DFT results

Calculations on CsKNaAu3Bi2 in R3m with LDA (VWN) (remark: doubtful: it includes the strain energy of another functional's geometry) yield an energy of mixing from CsNa2Au3Bi2 and CsK2Au3Bi2 in the R-3m structure of 8.143 meV/atom.